Compound  Symmetry  System  Method  Result  measured
CsKRbTe$_3$  #38  -  r2SCAN meta-GGA  calculated energy gap 0.80 eV  -
CsNaO  #166  -  r²SCAN+rVV10  calculated energy gap 1.92 eV  -
ClNa$_4$O$_4$V  #82  -  GGA-PBE  formation energy from the elements -2.06 eV atom⁻¹  -
CdCsSb  #129  -  HSEsol  theoretical density 5.73 g cm⁻³; formation energy with respect to competing phases -89 meV/atom  -
Fe2ReN3  P-6m2  -  r2SCAN meta-GGA  highest magnetic moment on any atom 3.12 Bohr magnetons; μ$_{0M}$ 0.00 T; magnitude of the spin polarization at the Fermi level 0.0 %; energy gain of the FM state over the most stable alternative spin configuration -188.5 meV per magnetic atom  -
Cs$_6$I$_2$PtSe  #11  -  r²SCAN+rVV10  theoretical density 4.70 g cm⁻³; formation energy with respect to competing phases 68 meV/atom; crystal binding energy relative to isolated atoms 2.72 eV atom⁻¹  -
CsZn2AlTe4  Cmc21  -  r2SCAN meta-GGA  formation energy from the elements -0.70 eV atom⁻¹  -
AcLaNiO$_4$  #36  -  r2SCAN meta-GGA  theoretical density 8.24 g cm⁻³; crystal binding energy relative to isolated atoms 6.30 eV atom⁻¹  -
BMnO$_3$  #15  -  r²SCAN+U  bulk modulus K 162 GPa  -
AsBa$_2$Br  #166  start: r²SCAN  G0W0@r²SCAN  minimum over k of E$_c$(k) − E$_v$(k) in r2SCAN-based G0W0 2.27 eV; minimum direct gap minus fundamental gap from G0W0 on top of r2SCAN 0.00 eV  -
C$_2$CrO$_{10}$Sr$_4$Zn  #5  -  r²SCAN+U+rVV10  calculated E$_g$^dir 2.69 eV  -
4H-SZn  #186  -  GGA-PBE  theoretical density 4.01 g cm⁻³; formation energy with respect to competing phases -542 meV/atom; crystal binding energy relative to isolated atoms 2.90 eV atom⁻¹  SZn (phase not stated): density = 4.06 g/cm³ (298 K), cohesive energy = 615.51 kJ/mol (standard enthalpy of atomisation at 298 K)